Calculated properties

[transition-state theory on r2SCAN+rVV10] hydroxylated Al2O3(0001) of the α phase, with 15.3 bridging OH groups per nm², reaction O-H* + SnMe(NMe2)3 → O-SnMe(NMe2)2* + HNMe2 (first ligand exchange), simulation cell of area 1.37 nm² (remark: this method missed its lab check on barriers): log10(k_f/s⁻¹) at 100 °C starting from the adsorbed pre-reaction complex = 4.8, log10(k_f/s⁻¹) at 200 °C starting from the adsorbed pre-reaction complex = 6.5, log10(k_f/s⁻¹) at 300 °C starting from the adsorbed pre-reaction complex = 7.6, log10(k_f/s⁻¹) at 400 °C starting from the adsorbed pre-reaction complex = 8.4
[RPBE//r2SCAN+rVV10] α-cristobalite SiO2(101) with 4.9 single silanols per nm², reaction O-SiH2(NHtBu)* + MeOH → O-SiH2(OMe)* + tBuNH2 (co-reactant's ligand exchange; following O-H* + SiH2(NHtBu)2 → O-SiH2(NHtBu)* + tBuNH2; the grafted Si is bonded to one O of the surface), 1.63 nm² cell (remark: not checked against measurements): E(pre-reaction complex) − E(surface) − E(gas-phase reactant) = -0.31 eV, ΔE from infinitely separated reactants to infinitely separated products = -0.48 eV, reaction energy ΔE at the best site sampled, with reactants and products at infinite separation = -0.49 eV
[optB88-vdW//rev-vdW-DF2] the reaction HCOOH* → CHOH* + O* on Rh(111) precovered with 1.9 acac per nm², 1.57 nm² cell, acac: acetylacetonate (remark: the same calculation in rev-vdW-DF2 missed its lab check on clean surfaces' barriers; the barrier may be too high, as the path starts above the reactants' lowest state; the clean surface's value is doubtful; the clean surface's cell may differ in width): ΔΔE_TS (covered − clean, each vs. gas phase) = -0.01 eV
[r²SCAN] InP (F-43m), Cu_In substitutional defect at a 30° Shockley partial with In core, Burgers vector 1/6⟨112⟩, line along ⟨110⟩, glide plane (111), core structure: glide set, with its core atoms paired along the line, one defect per 16.7 Å of line (remark: this method missed its lab check in Si): E_bind to the dislocation, positive when bound, E_F at 65% of E_g from the valence band maximum, q_core = 0 and q_bulk = -2 = 1.27 eV, segregation energy to the dislocation for charge state 0, sign chosen so that positive means attraction = 1.90 eV
[rev-vdW-DF2] a 3-atom Rh cluster on bare monoclinic ZrO2(-111), unreacted with the surface (remark: the same calculation in r2SCAN+rVV10 missed its lab check): energy difference between heaped or upright and flat-lying structures (former minus latter) = 0.10 eV
[PBEsol] Mo (Im-3m), random substitution of molybdenum by arsenic, 3.0 defects per 100 lattice sites: RMS atomic displacement from lattice sites = 0.02 Å, largest principal strain against the perfect crystal at equal volume, in any cell, uncertain by up to 2 points = 0.1 %
[ωB97M-V//ωB97X-D3(BJ)] the gas-phase oxidative addition NbCp(CO)3 + SiH2Cl2 → NbH(SiHCl2)Cp(CO)3 (remark: this method missed its lab check on activation energies): TS enthalpy at 298 K relative to separated reactants (singlet pathway, step 2 of 2) = -98.9 kJ mol⁻¹
[LC-ωPBE-D3(BJ)/SMD//B3LYP-D4] aqueous cleavage of the Ge-O bond of GeH(GeH3)2-OH (a cluster model of germanium) by water, pure water, 3 explicit water molecules added, via the associative pathway (remark: this method missed its lab check): maximum Gibbs energy rise from the reactants or any minimum to a later transition state at 25 °C = 100.9 kJ mol⁻¹, log10 of the pseudo-first-order Eyring rate constant per bond in s⁻¹ at 25 °C in pure water = -4.9
[rev-vdW-DF2] bare Nb(110), ordered monolayer of the phosphonic acid C18H39O3P (R-PO(OH)2 → RPO3H* + ½ H2, R = octadecyl), 5.21 molecules per nm², 2 per cell (remark: this kind of calculation missed its lab check): adlayer thickness from the outermost atom of the uncoated surface to that of the adsorbates, disregarding hydrogen = 24.0 Å
[ωB97M-V/SMD//B3LYP-D4] transition state 3 of HF2⁻/NH4⁺ attack on the Si-Ge bond of the SiGe model cluster SiH3-GeH3 in water, 3 further explicit waters, etchant at 1 mol/L, its parts already together, associative path; at this point: H transfer: Si-Ge Wiberg bond order (bond to the leaving group) = 0.04, charge of the central Si in Knizia's intrinsic atomic orbital scheme = 1.06 e, IAO-derived partial atomic charge on the Ge being displaced = -0.12 e
[LAK on r2SCAN+rVV10 geometries] 2H-MoS2 (space group P63/mmc) with P replacing 1.56% of the S atoms (5.8×10²⁰ cm⁻³), bulk layered material, ordered neutral dopants, lattice constants fixed at pristine r2SCAN+rVV10 values, SOC neglected (remark: the same calculation in HSE06 missed its lab check): optical mass for E ∥ c in the rigid-band model of the undoped crystal at matched hole density = 1.05 mₑ, m_opt,⊥c of the pristine host under rigid-band hole doping to the same carrier concentration = 0.759 mₑ
[HISS] 4H-SiC (P63mc), Sc on Si's site next to interstitial C, on the quasi-cubic site of Si, net spin 0 μB at charge +1 and 1 μB at charge 0 (remark: a lower electronic state was found; such values missed their lab check): emission linewidth at 0 K for electron capture by the +1 charge state = 0.42 eV, free-to-bound emission linewidth at 0 K (hole capture in charge state 0) = 0.48 eV
[r2SCAN on r2SCAN+rVV10 geometries] bare anatase-phase TiO2 (101) substrate, C atom (in C3H7O; bonded to H, O and 2 C) of the adsorbed product of the step Ti(OiPr)4 → Ti(OiPr)3* + OiPr*, surface concentration Γ = 0.86 nm⁻² (remark: the product may have lower forms): ground-state q_Bader(C) = 0.54 e, final-state Bader charge of C, including the core-hole charge = -0.56 e, gain in QTAIM electron population of the adsorbate due to the core hole (exaggerates the charge transfer) = 0.23
[r2SCAN+rVV10] TiN(111), with a full layer of NH in the places of the next N, band of the N-H stretch of weakly hydrogen-bonded NH bonded to three Ti (4 modes per cell) at the reacting site after the step N-H* + MoO2Cl2 → N-MoO2Cl* + HCl, 0.9 nm² cell (remark: an idealized termination; the product may have lower forms): bond length averaged over the stretching bonds = 1.018 Å, axial component of the bond's Cartesian interatomic force constant = 40.6 eV/Å², H···Cl/O hydrogen-bond distance = 2.41 Å
[HSE06] zinc-blende GaAs, lithium–copper defect pair (Li_{i}–Cu_{Ga}), global-minimum configuration found for each charge state: algebraically smallest eigenvalue of P_ij, the elastic dipole tensor, in the -1 charge state with E_F at the valence-band edge (positive if the crystal expands) = 0.6 eV, second-largest principal value of the elastic dipole tensor P_ij at q = -1 with the Fermi level at the valence band edge (positive sign for expansion) = 0.6 eV, most positive principal value of the elastic dipole tensor for charge state -1, Fermi level pinned at the VBM (positive for an expansive defect) = 0.9 eV
[rev-vdW-DF2] CH3CH(CH3)OH* → CH3C(CH3)OH* + H* on Ir(111) with 1.9 hfac ligands per nm² preadsorbed, 1.61 nm² cell, hfac: hexafluoroacetylacetonate (remark: this method missed its lab check on clean surfaces' barriers; the barrier may be too low, as DFT didn't follow the whole path; any barrier to entering the layer is left out): saddle-point energy with respect to the gaseous reactant = -0.43 eV